Simulation summary

- hexagonal-diamond Ge (10-10) surface, 6.9 Å slab, dangling bonds saturated with H: GGA-PBE (remark: doubtful: it includes the strain energy of another functional's geometry) surface energy γ relative to the bulk crystal and gas-phase H₂ 0.320 J m⁻²
- ordered Si₀.₅Ge₀.₅ (100) surface (space group C2/m, monoclinic), 12.8 Å slab, dangling bonds saturated with H: AM05 (remark: doubtful: it includes the strain energy of another functional's geometry) surface energy γ relative to the bulk crystal and gas-phase H₂ 0.155 J m⁻²